Simulation summary

Al0.125Ga0.875As0.9375P0.0625–AlAs heterointerface (substrate: GaAs(001))
functional: HSE06 with spin–orbit coupling
conduction band offset (AlAs relative to Al0.125Ga0.875As0.9375P0.0625): -0.0116 eV
valence band offset (Al0.125Ga0.875As0.9375P0.0625 relative to AlAs): 0.492 eV
computed energy gap of Al0.125Ga0.875As0.9375P0.0625: 1.49 eV
computed energy gap of AlAs: 1.97 eV

InP–Hg0.25Cd0.75S0.4375Se0.5625 heterointerface (substrate: Hg0.25Cd0.75S0.4375Se0.5625(110))
functional: HSE06 with spin–orbit coupling
remark: this method failed a lab check: barrier for electrons
conduction band offset (Hg0.25Cd0.75S0.4375Se0.5625 relative to InP): -0.344 eV